{"formula": "Cd5Hg3S8", "sg": "P3m1", "case": "-0.8% equibiaxial strain in (11-20)", "xc": "DFT-r2SCAN", "atomic volume [Å^3/atom]": 25.6}
{"formula": "Fe3Pd3Pt2Ni2", "sg": "Pm", "xc": "DFT-PBEsol", "magnetic moment per atom [Bohr magnetons per atom]": 1.17}